Computed values

[DFT-r2SCAN] NaO6RhSr3 (R-3c): average partial charge on sodium by Bader partitioning = 0.86 e, average partial charge on strontium by Bader partitioning = 1.59 e, average partial charge on rhodium by Bader partitioning = 1.72 e, average partial charge on oxygen by Bader partitioning = -1.23 e
[r²SCAN+rVV10] K3PaU2As6 (C2/m): average partial charge on potassium by Bader partitioning = 0.77 e, average partial charge on protactinium by Bader partitioning = 1.90 e, average partial charge on uranium by Bader partitioning = 1.75 e, average partial charge on arsenic by Bader partitioning = -1.29 e
[DFT-r2SCAN] AsNOU2 (P3m1): average partial charge on uranium by Bader partitioning = 2.12 e, average partial charge on arsenic by Bader partitioning = -1.34 e, average partial charge on oxygen by Bader partitioning = -1.30 e, average partial charge on nitrogen by Bader partitioning = -1.59 e
[DFT-r2SCAN] Ga2Ge3Sr3 (Cmcm): average partial charge on strontium by Bader partitioning = 1.32 e, average partial charge on gallium by Bader partitioning = -0.18 e, average partial charge on germanium by Bader partitioning = -1.20 e
[r²SCAN+rVV10] Ba2Pd3Sb4Sn (P-4m2): average partial charge on barium by Bader partitioning = 1.28 e, average partial charge on palladium by Bader partitioning = -0.62 e, average partial charge on tin by Bader partitioning = 0.13 e, average partial charge on antimony by Bader partitioning = -0.21 e
[DFT-r2SCAN] MgPt3Si4Y2 (P-4m2): average partial charge on yttrium by Bader partitioning = 1.78 e, average partial charge on magnesium by Bader partitioning = 1.59 e, average partial charge on platinum by Bader partitioning = -2.21 e, average partial charge on silicon by Bader partitioning = 0.37 e
[DFT-r2SCAN] Ba3CoN3 (P63/m): average partial charge on barium by Bader partitioning = 1.28 e, average partial charge on cobalt by Bader partitioning = 0.79 e, average partial charge on nitrogen by Bader partitioning = -1.54 e
[r²SCAN+rVV10] Ag3ScTe6Y2 (C2/m): average partial charge on silver by Bader partitioning = 0.28 e, average partial charge on yttrium by Bader partitioning = 1.84 e, average partial charge on scandium by Bader partitioning = 1.69 e, average partial charge on tellurium by Bader partitioning = -1.03 e